| formula | space group | system | method | remark | result |
|---|---|---|---|---|---|
| TiRhGe | P6_3/mmc, #194 | - | HSE06 | doubtful: it includes the strain energy of another functional's geometry | formation energy from the elements -0.9 eV atom⁻¹ |
| Rh4Pt | I4/m | - | PBEsol+DMFT | - | largest long-lived d-shell local moment in the paramagnetic state 0.157 μ_B; maximum short-time (τ = 0) d-shell moment 1.318 μ_B |
| VMo2CrN4 | P3m1 | neutral V-on-Mo antisite (site 1 of 2), 32-atom cell, from the pure elements | HSE06 | doubtful: it includes the strain energy of another functional's geometry | formation enthalpy -4.3 eV |
| tetracalcium trialuminate | I-43m, #217 | C_Al, 1 in 12 | MS-B86bl | doubtful: it includes the strain energy of another functional's geometry | substitution energy E_sub 7.8 eV |
| Ca2Cu3Zn | P63/mmc | (10-10) surface, 9.2 Å film | WC | - | electron work function 1.6 eV |
| Ag4HgGe2S7 | Cc | Ga substituting for Ge (site 1 of 2), 1 in 4 | PBEsol | - | substitution energy E_sub -0.2 eV |
| PtInF6 | P-1, #2 | V_Pt⁰, 32-atom cell, from the pure elements | HSE06 | doubtful: it includes the strain energy of another functional's geometry | formation enthalpy -1.3 eV |
| Ti5AlPb2 | I4/mcm | (101) surface, 11.6 Å film | optPBE-vdW | - | density of states N(E) averaged over approximately EF ± 0.2 eV 1.326 states/eV per atom |
| copper metasilicate | Pmma, #51 | - | TPSSh | not the ground state | theoretical highest occupied to lowest unoccupied eigenvalue gap 2.272 eV; maximum atom-resolved spin moment 0.706 μ_B |
| RuCuAl4 | P4/mmm | under +0.75% of biaxial strain in the (001) plane | PBEsol | - | density of states N(E) averaged over approximately EF ± 0.4 eV 0.483 states/eV per atom |
| Mg5ZnO6 | R32 | - | HSE06 | - | theoretical largest energy gap near the Fermi level 4.473 eV; theoretical highest occupied to lowest unoccupied eigenvalue gap 4.473 eV |
| Ag2PbBr4 | C2/m, #12 | (110) face, 12.7 Å film | HSE03 | - | theoretical direct gap Eg,dir 3.452 eV |
| silver tetracyanoborate | P-43m, #215 | Ca_Ag, 1 in 4 | WC | - | net spin magnetic moment per cell 1 μ_B; maximum atom-resolved spin moment 0.064 μ_B |
| antifluorite potassium hexabromoiridate(IV) | - | K_i⁰, 36-atom cell, from the pure elements | r2SCAN | - | formation enthalpy -3.1 eV |
| β-polonium | - | (10-10) face, 6.9 Å film | TASK | - | electron work function 4.5 eV |
| Mg3WRh4 | I4/mmm, #139 | (100) face, 10.9 Å film | HSE06 | - | theoretical Eg 0.0 eV |
| Ta2W9Mo | P-3m1, #164 | (10-10) face, 11.6 Å film | SOGGA | doubtful: it includes the strain energy of another functional's geometry | specific surface energy 4.0 J m-2 |
| Sn5Ge6C | Cm | neutral C interstitial, 36-atom cell, from the pure elements | MACE-MPA-0 (machine-learned potential) | - | formation enthalpy 1.0 eV |
| MgIrRhAl | F-43m, #216 | - | r2SCAN | - | mean atomic volume 14 Å³/atom |
| AgNiO2 | C2/m | (100) surface, 5.2 Å film | r2SCAN | - | mean nearest-neighbour distance 1.901 Å; film thickness measured between the outermost atomic centers 3.505 Å; min. internuclear distance 1.836 Å |
| TiRhCu2 | I4/mmm, #139 | - | MACE-MPA-0 (machine-learned potential) | - | elastic constant C44 116.8 GPa; ν_VRH 0.335 |
| Pt2AuTe3 | P-3m1, #164 | (0001) face, 15.3 Å film | PBEsol | - | density of states N(E) averaged over approximately EF ± 0.2 eV 0.360 states/eV per atom |
| Co3Ag2Al | C2/m, #12 | (100) face, 4.1 Å film | SOGGA | - | electron work function 4.2 eV |
| SrPdBi2O6 | R3, #146 | Pt_Pd, 1 in 4 | r2SCAN+D3(BJ)-ATM | - | theoretical largest energy gap near the Fermi level 1.126 eV; theoretical highest occupied to lowest unoccupied eigenvalue gap 1.126 eV |